| Crystal | Functional | Free energy of grain boundary segregation [eV] | Minimum segregation energy [eV] | Solute relaxation volume [Å3] |
|---|---|---|---|---|
| hafnium in gold at 850 K | r²SCAN | -0.206 | -0.239 | 2.738 |
| scandium in palladium at 900 K | r²SCAN | 0.003 | -0.179 | 2.874 |
| tellurium in nickel at 800 K | r²SCAN | -0.852 | -1.069 | 9.106 |
| zirconium in tungsten at 650 K | r²SCAN | -0.835 | -0.948 | 4.238 |
| lead in gold at 650 K | r²SCAN | -0.576 | -0.729 | 10.129 |
| Ir dissolved in Co (hcp) at 750 K | r²SCAN | -0.136 | -0.235 | 5.014 |
| Mg in Co at 400 K | r²SCAN | -0.624 | -1.024 | 4.742 |
| lanthanum in tungsten at 850 K | r²SCAN | -2.809 | -3.476 | 7.480 |